Computed values

When the aqueous cleavage of the Si-Cl bond of Si(SiH3)3-Cl (a cluster model of silicon after a halogen's etch) by HO2⁻ (keeping its O-O bond) (with 3 extra explicit water molecules and 1 M etchant, via an associative route) is calculated with PBE0-D3(BJ)/SMD//B3LYP-D4 (remark: this method missed its lab check; rough, as its top isn't a saddle), the Gibbs free energy of activation ΔG‡ at 25 °C for the greatest climb from the reactants or any previously reached minimum is 40.4 kJ mol⁻¹ and the per-bond log10 TST rate (rate in s⁻¹) for 1 M etchant at T = 25 °C is 5.7.

We ran r²SCAN+rVV10 on the reaction O-H* + SiPh(OMe)3 → O-SiPh(OMe)2* + MeOH (SiPh(OMe)3 = trimethoxy(phenyl)silane) on amorphous SiO2 with 4.1 OH per 100 Å² of surface (simulation cell cross-section 1.45 nm²) (remark: one patch of a glass that a learned potential made; the slab has a lower form) and found that its bond distance of the new Si-O bond in the final state is 1.62 Å.

When substitutional Er on the Zn site in wurtzite zinc oxide is calculated with DD-RSH-CAM, the closest erbium–oxygen distance, charge state +1 is 2.11 Å and the off-center displacement of Er (charge state +1) is 0.06 Å.

We ran r²SCAN + Kubo-Greenwood on PBEsol geometries on vacancies created by randomly removing W atoms in ditungsten nitride [I41/amd, no. 141] (concentration 18% on the tungsten sublattice, 12.0 per 100 sites overall, frozen ions, orientationally averaged) (remark: not checked against measurements) and found that its residual electrical resistivity is 201 micro-ohm cm and its residual resistivity per unit defect concentration is 17 μΩ cm per % of sites.

We ran r²SCAN with semicore states on a Ga atom (bonded to 4 O at 1.83 to 1.86 Å) in amorphous 1:3:2 indium-gallium-zinc oxide (undefected host, quenched structure no. 5) (remark: such values missed their lab check; a learned potential made the glass) and found that its ⁷¹Ga C_Q is -11.8 MHz.

When the second transition state for In–O bond cleavage in In(OH)2(H2O)-OIn(OH)2(H2O) (In2O3 cluster model) by H3PO4 in aqueous solution (3 further explicit waters, etchant at 1 mol/L, a path on which the metal first binds the new group; at this point: H transfer) is calculated with B3LYP-D4/C-PCM, the In(central)–O(leaving) bond length is 2.170 Å and the absolute value of the imaginary frequency is 150 cm⁻¹.

When substitutional Ru on the Sn site in romarchite (tin monoxide) (each chemical potential set to the energy per atom of the pure element) is calculated with r²SCAN+rVV10 with HSE06 band edges (remark: an unsure finite-size correction; not checked against measurements), the ΔHf (EF = E_VBM + Eg/2) is 3.21 eV and the ground-state defect charge for EF − EV = Eg/2 is 0.00 e.

When a full inhibitor layer of butylphosphonic acid (bound by BuPO3H2 → PC4H10O3* + ½ H2) on clean cobalt (0001) surface (surface cell area 1.47 nm², 5.4 molecules nm⁻²) is calculated with RPBE//r²SCAN+rVV10 (remark: r2SCAN+rVV10 missed its lab check on layers' densities and losses), the mean ΔEr per molecule is 0.33 eV and the energy change on re-adsorption of the most loosely bound inhibitor molecule is 2.06 eV.

When one additional Li atom in an H-free amorphous SiOC network with 9% C (q = +1, average of the lowest-energy sites of the cells) is calculated with r²SCAN (remark: the glass is a bond-switching model), the Bader partial charge of lithium is 0.92 e and the M_tot is 0 Bohr magnetons.

We ran HSE06 on r²SCAN+rVV10 geometries on a 5-layer stack of BN in Ab Bc Ca Bc Ca stacking (sites labeled bottom to top, uppercase for anions and lowercase for cations) (remark: not checked against measurements) and found that its calculated electronic band gap is 5.5 eV.

We ran DLPNO-CCSD(T)/CBS//B3LYP-D4 plus ωB97M-V/SMD solvation with no outer waters and a literature proton hydration energy on the reaction [Sb(H2PO4)(OH)2(H2O)2](aq) ⇌ [Sb(HPO4)(OH)2(H2O)]⁻(aq) + H2O + H⁺(aq) (ligand, in any protonation state: phosphate) (remark: the same calculation in ωB97M-V/SMD missed its lab check; the method's mean absolute error on like measurements is 4.4 log units) and found that its pK_a at 25 °C is 2.8.

When an O vacancy near the interface of amorphous HfO2 on monolayer WSe2 (1.5 Å into the amorphous HfO2 from interface 2, at a site bonded to 3 Hf) is calculated with TASK (remark: one site in one model; one charge is only metastable; the same calculation in HSE06 missed its lab check), the thermodynamic charge transition level ε(+1/0) relative to the valence band maximum of monolayer WSe2 is 1.89 eV.